We ran GGA-PBEsol on tetragonal MgCdSi2As4 in I-4 (uniaxial [110] strain of -1.2%) (remark: without LO-TO splitting) and found that its highest zone-center phonon frequency is 387 cm-1.

We ran MACE-MPA-0 (machine-learned potential) on ScCuIn in P63/mmc and found that its shear modulus (Hill average) is 41.85 GPa, its Young's modulus (Hill average) is 105.8 GPa, its elastic constant C11 is 151.9 GPa, its elastic constant C12 is 63.13 GPa, its elastic constant C13 is 37.21 GPa and its elastic constant C33 is 110.0 GPa.

When NaGaSiO4 in I-4 is calculated with GGA-PBEsol, the mean electron effective mass is 0.46 m_e.

When Rb2PbCd2Te4 in C2/m is calculated with GGA-PBEsol, the static dielectric constant is 18.7.